[PBEsol] SrBrCl (space group P4/mmm), 2 + 2 superlattice: lattice thermal conductivity at room temperature, averaged over x, y and z = 1.454 W m⁻¹ K⁻¹, 300 K lattice thermal conductivity (LTC) transverse to the c axis = 1.559 W m⁻¹ K⁻¹, c-axis κ_lat at room temperature = 1.244 W m⁻¹ K⁻¹, lattice thermal conductivity (κ_xx + κ_yy + κ_zz)/3 at room temperature with one isotope per element = 1.457 W m⁻¹ K⁻¹
[LDA] monoclinic WMo2S2Se4 (space group Cm) (remark: doubtful: it includes the strain energy of another functional's geometry): formation energy = -0.8 eV/atom
[r2SCAN] rhombohedral BiAlF6 (space group R-3): formation energy = -3.2 eV/atom
[r²SCAN0] monoclinic BiPS2I2 (space group Pm), same cell size and shape as BiPSe2I2: calculated electronic band gap = 2.1 eV
[r2SCAN] rhombohedral CdLa2SiO6 (space group R-3): frequency of the lowest Γ-point optical mode (negative values denote imaginary frequencies) = 89.14 cm^-1
[r2SCAN] orthorhombic B4PAs2Sb (space group Pmm2): calculated minimum direct band gap = 0.955 eV
[PBEsol] orthorhombic Sr2CdAsSb (space group Cmc21), biaxial ε_∥ = +0.5%, (010) plane: elastic strain energy = 0.381 meV/atom, average in-plane stress (tensile positive) = 0.401 GPa
[PET-OMat-S (machine-learned potential)] tetragonal YPtAuAg (space group I-4m2), +0.5% strain applied along the [001] axis: average volume per atom = 19 Å³/atom